Calculated properties

1. Ag7 Al5 La1 (Imm2, #44): r2SCAN per-atom electron population of the occupied La(5d) states 2.5, lanthanum 5d band centre (filled states only, Fermi level at zero) -2.30 eV, per-atom electron population of the occupied La(4f) states 0.1, lanthanum 4f band centre (filled states only, Fermi level at zero) -2.44 eV, per-atom electron population of the occupied Ag(4d) states 9.8, silver 4d band centre (filled states only, Fermi level at zero) -5.42 eV
2. Ba2 P1 Sb2 Sn2 (C2/m, #12): r2SCAN+rVV10 Ba-5d N(EF) per eV per Ba atom 0.11, Sn-5s N(EF) per eV per Sn atom 0.083, Sn-5p N(EF) per eV per Sn atom 0.15, Sb-5s N(EF) per eV per Sb atom 0.009, Sb-5p N(EF) per eV per Sb atom 0.44, P-3p N(EF) per eV per P atom 0.23
3. Ag1 S2 (Cc, #9): r2SCAN mean Ag Bader volume 21.2 Å^3, mean S Bader volume 21.9 Å^3
4. Ge2 Hf1 Rh3 (P63/mmc, #194): r2SCAN free-carrier plasma energy without interband screening 3.95 eV, minimum principal-axis bare plasma energy ħω_p,min 2.23 eV, lowest bulk plasmon energy 20.86 eV, solar absorptance αs (opaque) 48 %, fraction of daylight transmitted by a 10-nm-thick film 28 %, width of the energy range where the principal components of Re ε differ in sign 0.00 eV
5. Zr6CoGe2 (P-62m): r2SCAN bulk resistivity times mean free path along the axis where the product is largest 21.4 ×10⁻¹⁶ Ω m², transport spin polarization 0.0 %
6. Al2 Au1 Co1 (P4/mmm, #123): r2SCAN N(EF) with SOC 0.18 per eV per atom
7. Au1 Ca2 Zn3 (Cm, #8): r2SCAN theoretical fundamental gap including spin–orbit effects 0.00 eV
8. SrZnTeO5 (C2/c): r2SCAN (remark: elastically unstable) C46 37.7 GPa
9. Al1 Mg2 Zn1 (Pmmm, #47): r2SCAN free-carrier plasma energy without interband screening 8.60 eV, minimum principal-axis bare plasma energy ħω_p,min 8.35 eV, lowest bulk plasmon energy 12.65 eV, −ε′/ε″ (633 nm) 1.1, solar absorptance αs (opaque) 15 %, fraction of daylight transmitted by a 10-nm-thick film 13 %
10. Fe4 Ga1 V3 (R-3m, #166): r2SCAN mean atomic volume 12.6 Å3/atom
11. In1 Pd9 Sb2 (P4/mmm, #123): r2SCAN per-atom electron population of the occupied Pd(4d) states 9.4, palladium 4d band centre (filled states only, Fermi level at zero) -3.05 eV, per-atom electron population of the occupied In(5s) states 1.2, indium 5s band centre (filled states only, Fermi level at zero) -6.09 eV, per-atom electron population of the occupied In(5p) states 1.9, indium 5p band centre (filled states only, Fermi level at zero) -3.98 eV
12. CsVHP3O10 (C2/c): r2SCAN+U theoretical band gap 1.83 eV
13. In1 Zn3 (Cmcm, #63): r2SCAN width of the energy range where the principal components of Re ε differ in sign 0.00 eV, mean imaginary dielectric constant ε₂ due to interband transitions at wavelengths of 800 to 2500 nm 62
14. Ag1 Cu3 F7 (P-1, #2): r2SCAN Cu–F nearest-neighbor distance 1.90 Å, Ag–F nearest-neighbor distance 2.39 Å
15. Pd5 Sb2 Se2 (C2/m, #12): r2SCAN ΔEf -0.31 eV atom⁻¹
16. NiSnF6 (C2/m): r2SCAN+U conduction-band effective mass along b 0.56 m0, me* perpendicular to that axis 0.62 m0